DFT results

When the (010) 180° domain wall in orthorhombic Pca21 Hf0.5Zr0.5O2 (with the tetragonal pattern reversed and the polar layers in register, which is locally Pbca, cations ordered in planes that alternate along c, at +2% biaxial strain across the polar axis) is calculated with HSE06 on r2SCAN+rVV10 geometries (remark: not checked against measurements), the wall energy is 47.2 mJ/m² and the barrier for the whole wall to move one step (with oxygen staying in its cation tetrahedron) is 455.1 mJ/m².
We ran LDA on r2SCAN+rVV10 geometries on a 180° ferroelectric domain wall lying in the (21-30) plane of wurtzite AgI (stepped IDB* (a kink each 2½ cells), propagating through movement of those kinks) (remark: not checked against measurements; a lower form on the path isn't counted) and found that its wall energy is -0.2 mJ/m².
When the (100) 180° domain wall in orthorhombic Pca21 ZrO2 (with the tetragonal pattern reversed and the polar layers in register, strained across the polar axis by -3% along a and 0% along b) is calculated with PBEsol (remark: not checked against measurements), the wall energy is 168.7 mJ/m², the barrier for the whole wall to move one step (with oxygen crossing the cation plane) is 38.3 mJ/m² and the change in polarization across the wall (with oxygen crossing the cation plane) is 132.2 μC/cm².
We ran r²SCAN on a 180° ferroelectric domain wall lying in the (31-40) plane of wurtzite CuBr (IDB* with kinks 3.5 u.c. apart, migration step = shift of the existing kinks, +3% biaxial strain ⊥ c) (remark: not checked against measurements) and found that its wall energy is 21.7 mJ/m², its barrier for the whole wall to move one step is 18.9 mJ/m² and its change in polarization across the wall is 52.9 μC/cm².
We ran HSE06 on r2SCAN+rVV10 geometries on a 180° ferroelectric domain wall lying in the (10-10) plane of wurtzite Zn0.833Mg0.167O (IDB* (zigzag) domain wall, one random supercell of 216 sites, no configurational averaging) (remark: not checked against measurements) and found that its wall energy is 139 mJ/m² and its mean barrier for the wall to move one step, held flat is 224 mJ/m².
We ran r2SCAN+rVV10 on the 180° domain wall on (100) in tetragonal BaTiO3 (at -1.5% biaxial strain across the polar axis) (remark: not checked against measurements) and found that its wall energy is 17.3 mJ/m², its barrier for the whole wall to move one step is 77.4 mJ/m², its change in polarization across the wall is 86.1 μC/cm², its expansion across the wall is 1 pm and its largest Bloch-like polar displacement in the wall is 0.000 Å.
We ran HSE06 on r2SCAN+rVV10 geometries on the 180° domain wall on (100) in tetragonal KNbO3 (at -1% biaxial strain across the polar axis) (remark: not checked against measurements) and found that its wall energy is 16.9 mJ/m².
We ran r2SCAN+rVV10 on the 180° (100) domain wall of tetragonal PbTiO3 (both lattice directions normal to the polar axis strained by +2%) (remark: not checked against measurements; the domains themselves are metastable; the cell's two walls may interact; a lower form on the path isn't counted) and found that its wall energy is 107.1 mJ/m².
We ran r²SCAN on a 180° ferroelectric domain wall lying in the (10-10) plane of wurtzite BeO (zigzag 180° wall with IDB* atomic structure, +4% biaxial strain ⊥ Ps) (remark: not checked against measurements) and found that its wall energy is 182.5 mJ/m², its barrier for the whole wall to move one step is 422.8 mJ/m² and its change in polarization across the wall is 227.6 μC/cm².
We ran HSE06 on r2SCAN+rVV10 geometries on the 180° domain wall on (10-10) in wurtzite SiC (the zigzag inversion boundary IDB*, at -2% biaxial strain across the polar axis) (remark: not checked against measurements) and found that its wall energy is 532.9 mJ/m² and its barrier for the whole wall to move one step is 1128.6 mJ/m².
We ran PBEsol on a 180° ferroelectric domain wall lying in the (21-30) plane of wurtzite MgTe (stepped IDB* (a kink each 2½ cells), propagating through movement of those kinks) (remark: not checked against measurements) and found that its wall energy is 73.8 mJ/m², its barrier for the whole wall to move one step is 51.5 mJ/m² and its change in polarization across the wall is 87.2 μC/cm².
When a 180° ferroelectric domain wall lying in the (10-10) plane of wurtzite Al0.333Ga0.667N (IDB* (zigzag) domain wall, one random supercell of 216 sites, no configurational averaging) is calculated with LDA on r2SCAN+rVV10 geometries (remark: not checked against measurements), the wall energy is 323 mJ/m² and the mean barrier for the wall to move one step, held flat is 550 mJ/m².
We ran PBEsol on the 180° domain wall on (31-40) in wurtzite MgS (an IDB* with a kink every 3½ cells, whose step moves those kinks) (remark: not checked against measurements) and found that its wall energy is 90 mJ/m², its barrier for the whole wall to move one step is 45.4 mJ/m² and its change in polarization across the wall is 108.2 μC/cm².
When a 180° ferroelectric domain wall lying in the (10-10) plane of wurtzite Al0.833Y0.167N (IDB* (zigzag) domain wall, one random supercell of 216 sites, no configurational averaging) is calculated with HSE06 on r2SCAN+rVV10 geometries (remark: not checked against measurements), the wall energy is 174 mJ/m² and the mean barrier for the wall to move one step, held flat is 486 mJ/m².
We ran r2SCAN+rVV10 on the (010) 180° domain wall in orthorhombic Pca21 HfO2 (with the tetragonal pattern reversed and the polar layers shifted by half a cell, at -2% biaxial strain across the polar axis) (remark: not checked against measurements) and found that its wall energy is 394.5 mJ/m², its barrier for the whole wall to move one step (with oxygen staying in its cation tetrahedron) is 292.9 mJ/m², its field that removes the barrier for the whole wall to move at 0 K (with oxygen staying in its cation tetrahedron) is 10 MV/cm, its change in polarization across the wall (with oxygen staying in its cation tetrahedron) is 120.4 μC/cm² and its expansion across the wall is 6 pm.
We ran LDA on r2SCAN+rVV10 geometries on a 180° ferroelectric domain wall lying in the (11-20) plane of wurtzite BN (armchair inversion domain wall, biaxial strain of +4% normal to the polar axis) (remark: not checked against measurements) and found that its wall energy is 820 mJ/m² and its barrier for the whole wall to move one step is 926.0 mJ/m².
We ran r²SCAN on a 180° ferroelectric domain wall lying in the (11-20) plane of wurtzite AlN (armchair inversion domain wall, biaxial strain of +2% normal to the polar axis) (remark: not checked against measurements) and found that its wall energy is 256.8 mJ/m², its barrier for the whole wall to move one step is 249.4 mJ/m² and its change in polarization across the wall is 251.0 μC/cm².
When a 180° ferroelectric domain wall lying in the (10-10) plane of wurtzite Al0.833Zn0.083Hf0.083N (IDB* (zigzag) domain wall, one random supercell of 216 sites, no configurational averaging) is calculated with PBEsol on r2SCAN+rVV10 geometries (remark: not checked against measurements), the wall energy is 207 mJ/m² and the mean barrier for the wall to move one step, held flat is 334 mJ/m².
We ran LDA on r2SCAN+rVV10 geometries on a 180° ferroelectric domain wall lying in the (10-10) plane of wurtzite GaN (zigzag 180° wall with IDB* atomic structure, -2% biaxial strain ⊥ Ps) (remark: not checked against measurements) and found that its wall energy is 391.9 mJ/m² and its barrier for the whole wall to move one step is 675.3 mJ/m².
When a 180° ferroelectric domain wall lying in the (31-40) plane of wurtzite CdSe (stepped IDB* (a kink each 3½ cells), propagating through movement of those kinks) is calculated with PBEsol (remark: not checked against measurements), the wall energy is 103.4 mJ/m², the barrier for the whole wall to move one step is 47.4 mJ/m² and the change in polarization across the wall is 98.5 μC/cm².
When the 180° domain wall on (10-10) in wurtzite Al0.926Mg0.037Hf0.037N (the zigzag inversion boundary IDB*, one random arrangement of 216 sites) is calculated with HSE06 on r2SCAN+rVV10 geometries (remark: not checked against measurements), the wall energy is 222 mJ/m² and the mean barrier for the wall to move one step, held flat is 476 mJ/m².
We ran r²SCAN on the 180° domain wall on (31-40) in wurtzite CuI (an IDB* with a kink every 3½ cells, whose step moves those kinks) (remark: not checked against measurements) and found that its wall energy is 26.5 mJ/m², its barrier for the whole wall to move one step is 32.9 mJ/m² and its change in polarization across the wall is 52.3 μC/cm².
We ran HSE06 on r2SCAN+rVV10 geometries on a 180° ferroelectric domain wall lying in the (21-30) plane of wurtzite Al0.583Ga0.417N (stepped IDB* (a kink each 2½ cells), propagating through movement of those kinks, one randomly drawn configuration (216 sites)) (remark: not checked against measurements) and found that its wall energy is 325 mJ/m².
We ran r2SCAN+rVV10 on the 180° domain wall on (010) in polar orthorhombic (Pca21) Hf0.911Si0.089O2 (with the tetragonal pattern reversed and the polar layers in register, which is locally Pbca, one random arrangement of 168 sites) (remark: not checked against measurements) and found that its wall energy is 18 mJ/m².
We ran HSE06 on r2SCAN+rVV10 geometries on the 180° domain wall on (31-40) in wurtzite ZnO (an IDB* with a kink every 3½ cells, whose step moves those kinks, at -3% biaxial strain across the polar axis) (remark: not checked against measurements) and found that its wall energy is 187.7 mJ/m² and its barrier for the whole wall to move one step is 92.0 mJ/m².
When a 180° ferroelectric domain wall lying in the (21-30) plane of wurtzite InN (IDB* with kinks 2.5 u.c. apart, migration step = shift of the existing kinks, -4% biaxial strain ⊥ c) is calculated with r²SCAN (remark: not checked against measurements; one structure has almost no gap), the wall energy is 293.1 mJ/m² and the barrier for the whole wall to move one step is 211.1 mJ/m².
We ran r2SCAN+rVV10 on a 180° ferroelectric domain wall lying in the (10-10) plane of wurtzite MgSe (zigzag 180° wall with IDB* atomic structure, +3% biaxial strain ⊥ Ps) (remark: not checked against measurements) and found that its wall energy is 61 mJ/m², its barrier for the whole wall to move one step is 123.0 mJ/m², its field that removes the barrier for the whole wall to move at 0 K is 15 MV/cm and its change in polarization across the wall is 89.6 μC/cm².
We ran LDA on r2SCAN+rVV10 geometries on the 180° domain wall on (11-20) in R3c LiTaO3 (the Y wall, at -3% biaxial strain across the polar axis) (remark: not checked against measurements) and found that its wall energy is 81 mJ/m² and its barrier for the whole wall to move one step is 57.7 mJ/m².
We ran LDA on r2SCAN+rVV10 geometries on a 180° ferroelectric domain wall lying in the (11-20) plane of wurtzite Al0.917Y0.083N (armchair inversion domain boundary, single random configuration of 240 sites) (remark: not checked against measurements) and found that its wall energy is 252 mJ/m² and its mean barrier for the wall to move one step, held flat is 262 mJ/m².
We ran r2SCAN+rVV10 on a 180° ferroelectric domain wall lying in the (11-20) plane of wurtzite Al0.583Ga0.417N (armchair inversion domain boundary, single random configuration of 240 sites) (remark: not checked against measurements) and found that its wall energy is 343 mJ/m² and its mean barrier for the wall to move one step, held flat is 327 mJ/m².
When a 180° ferroelectric domain wall lying in the (10-10) plane of wurtzite ZnSe (zigzag domain wall with the IDB* atomic structure) is calculated with r²SCAN (remark: not checked against measurements), the wall energy is 134.5 mJ/m², the barrier for the whole wall to move one step is 231.4 mJ/m² and the change in polarization across the wall is 115.3 μC/cm².
When a 180° ferroelectric domain wall lying in the (31-40) plane of wurtzite LiI (IDB* with kinks 3.5 u.c. apart, migration step = shift of the existing kinks, +3% biaxial strain ⊥ c) is calculated with PBEsol (remark: not checked against measurements), the wall energy is 17.6 mJ/m², the barrier for the whole wall to move one step is 9.7 mJ/m² and the change in polarization across the wall is 39.3 μC/cm².